Compound, Space group, System, Method, Magnetic moment [μB/atom]
magnesium manganese iron nitride MgMnFe2N, "P4/mmm, #123", -, PBEsol, 0.8
CrHfF6, I4/mmm, at 6 GPa, N12, 0.5